Calculated properties

We ran r²SCAN+rVV10 on tetragonal AgCl₂Cs and found that its field gradient Vzz (Cs) is -0.59 ×10²¹ V/m², its field gradient's asymmetry (Cs) is 0.00, its quadrupole coupling size (Cs) is 0.049 MHz, its highest NQR line (Cs) is 0.011 MHz, its field gradient Vzz (Ag) is -2.55 ×10²¹ V/m² and its field gradient's asymmetry (Ag) is 0.00.
When KRbSiTe₃ in P1̄ is calculated with r²SCAN+rVV10, the mean Bader basin volume (Rb) is 30.2 Å³, the mean Bader basin volume (K) is 23.8 Å³, the mean Bader basin volume (Si) is 16.5 Å³ and the mean Bader basin volume (Te) is 53.6 Å³.
When Ta4NbSe10 in R3m is calculated with r²SCAN+rVV10, the states at Fermi level with spin-orbit coupling is 0.52 per eV per atom.
We ran r²SCAN+rVV10 on C₁₀H₂₀CaN₂O₈S₂ in P1̄ and found that its electrons per atom (filled shells, H 1s) is 0.7, its band centre from the valence band top (filled shells, H 1s) is -4.77 eV, its electrons per atom (filled shells, S 3p) is 1.5 and its band centre from the valence band top (filled shells, S 3p) is -6.02 eV.
When Bi₂PdRhSr₂ in Ibam is calculated with r²SCAN+rVV10, the mean Bader charge (Sr) is 1.33 e, the mean Bader charge (Rh) is -0.67 e, the mean Bader charge (Pd) is -0.63 e and the mean Bader charge (Bi) is -0.68 e.
When Cr₃NiSb₄ in P3̄m1 is calculated with DFT (r2SCAN), the sizes of spin moments (with spin-orbit coupling, Ni) is 0.58 μB and the net spin moment (with spin-orbit coupling) is 4.43 μB per formula unit.
When Pd₅Sc₆Si in Cmmm is calculated with DFT (r2SCAN), the interband ε2 (3 eV) is 5.7 and the interband ε2 (5 eV) is 14.
When N₃NbYZr in P2₁/m is calculated with DFT (r2SCAN), the nearest neighbours (Nb–N) is 2.17 Å, the nearest neighbours (Zr–N) is 2.23 Å and the nearest neighbours (Y–N) is 2.36 Å.